With DFT-HSE06, we obtain for a tungsten–lanthanum defect pair (W_Hf–La_Hf) in m-hafnium dioxide a transition level above valence band (+2/+1) of 0.40 eV, a transition level below conduction band (+2/+1) of 5.28 eV, a transition level above valence band (+1/0) of 3.09 eV, a transition level below conduction band (+1/0) of 2.59 eV, a transition level above valence band (0/-1) of 3.73 eV and a transition level below conduction band (0/-1) of 1.96 eV.
With DFT-r2SCAN, we obtain for the (001) surface of BaDy2PdO5 (P4/mbm) (ending in half a plane of O over Dy2O and, on the other side, ending in half a plane of O over BaPd) a mean surface energy of 1.61 J/m², an empty surface states below conduction bottom of 1.31 eV and a mean tensile surface stress averaged over directions of -0.7 N/m.
Calculations on O on Se's site in FeSbSe (P21/c) (in the growth that favours it most) with r²SCAN with HSE06 band edges yield a formation energy with Fermi level at valence band top (charge +2) of 0.54 eV and a formation energy with Fermi level at valence band top (charge +1) of 1.19 eV.
With r²SCAN+U, we obtain for a random alloy of FeGaO3 (R-3c) a volume of 9.9 Å³ per atom.
With r²SCAN with HSE06 band edges, we obtain for an indium substitutional on tin (In_Sn) in Sr-Sn compound Sr2Sn (Pnma) a zero phonon line (hole capture at charge -1) of 0.37 eV, a relaxation energy (hole capture at charge -1) of 0.11 eV, an emission peak if radiative (hole capture at charge -1) of 0.26 eV and an emission width at 300 K (hole capture at charge -1) of 0.18 eV.
With DFT-r2SCAN, we obtain for a random alloy of Ni1.5Pd1.5B (Pnma) a mean nearest neighbour distances (Ni–B) of 2.04 Å and a mean nearest neighbour distances (Pd–B) of 2.17 Å.
With DFT-r2SCAN, we obtain for the (100) surface of Fe2NiGa (F-43m) (ending in half a plane of FeGa over FeNi) an outer atoms move out from slab middle (Fe) of -0.14 Å and an outer atoms move out from slab middle (Ga) of -0.11 Å.
With r²SCAN+rVV10 with HSE06 band edges, we obtain for S on Ge's site in Ge3SeS2 (P21/m) (site 2e at 0.34 0.25 0.83, in the growth that favours it most) (remark: further charges may be stable) a formation energy with Fermi level at valence band top (charge 0) of 1.84 eV and a formation energy with Fermi level at valence band top (charge -2) of 2.13 eV.